Calculations on Al1 C4 Si1 Ti6 (P-6m2, no. 187) with HSE12s yield a DOS within ~0.4 eV of EF of 0.247 states/eV per atom.

With r²SCAN+SOC, we obtain for Sc2ZrPdPt2 (C2/c) (+1% biaxial strain in the (001) plane) a DOS within ~0.4 eV of EF of 0.466 states/eV per atom.